DFT results

At the r2SCAN meta-GGA level, KMn2AsS in No. 65 shows a total magnetic moment per atom of 0.00 μ_B/atom.
At the HSE06 hybrid DFT level, Cs2AgNiF6 in P4/mmm shows a total magnetic moment per atom of 0.00 μ_B/atom.
At the r2SCAN meta-GGA level, K3Bi2O2F5 in P4/nmm shows a total magnetic moment per atom of 0.00 μ_B/atom.
At the r2SCAN+rVV10 level, CsAuP2 in C2/m shows a total magnetic moment per atom of 0.00 μ_B/atom.
At the r2SCAN+D4 level, BiAu3Br6 in No. 148 shows a total magnetic moment per atom of 0.00 μ_B/atom.
At the r2SCAN+U level, MgVMoO4 in No. 74 shows a total magnetic moment per atom of 0.00 μ_B/atom.
At the r2SCAN meta-GGA level, Sc2Zr2NS3 in R3m shows a total magnetic moment per atom of 0.00 μ_B/atom.
At the r2SCAN+rVV10 level, BiCuOI2 in P4/nmm shows a total magnetic moment per atom of 0.00 μ_B/atom.
According to r2SCAN+rVV10, Cs2ZnOs(CN)6 in Fm-3m has a total magnetic moment per atom of 0.00 μ_B/atom.
At the r2SCAN meta-GGA level, SrMgTiO4 in P4mm shows a total magnetic moment per atom of 0.00 μ_B/atom.
According to r2SCAN+D4, příbramite (CuSbSe2) in Pnma has a total magnetic moment per atom of 0.00 μ_B/atom.
According to r2SCAN0, Cs2ThCl6 in Fm-3m has a total magnetic moment per atom of 0.00 μ_B/atom.
According to r2SCAN meta-GGA, B20 OsSi has a total magnetic moment per atom of 0.00 μ_B/atom.
At the r2SCAN+U level, MnRhIr2O5F3 in No. 31 shows a total magnetic moment per atom of 0.00 μ_B/atom.
At the r2SCAN+D4 level, Sb2Te2Se in No. 160 shows a total magnetic moment per atom of 0.00 μ_B/atom.
At the r2SCAN meta-GGA level, Cs2CdTe2 in No. 72 shows a total magnetic moment per atom of 0.00 μ_B/atom.
At the r2SCAN+rVV10 level, t-ZrO2 shows a total magnetic moment per atom of 0.00 μ_B/atom.
According to r2SCAN+rVV10, Tl2OsO2Cl4 in I4/mmm has a total magnetic moment per atom of 0.00 μ_B/atom.
At the DFT (PBE) level, CeB5 in No. 123 shows a total magnetic moment per atom of 0.00 μ_B/atom.
At the r2SCAN meta-GGA level, Ir2B in No. 194 shows a total magnetic moment per atom of 0.00 μ_B/atom.
According to r2SCAN meta-GGA, GdYb4O4 in No. 87 has a total magnetic moment per atom of 0.00 μ_B/atom.
According to r2SCAN meta-GGA, AgPaS3 in No. 63 has a total magnetic moment per atom of 0.00 μ_B/atom.
At the DFT (PBE) level, t-Na3PS4 shows a total magnetic moment per atom of 0.00 μ_B/atom.
At the r2SCAN meta-GGA level, Rb2Mg3SiAs4 in No. 21 shows a total magnetic moment per atom of 0.00 μ_B/atom.